Computed values

Calculations on tetragonal Zn$_4$PdPt$_2$ in I4/mmm with PBEsol yield a density of states within about 0.2 eV of the Fermi level of 0.259 states/eV per atom.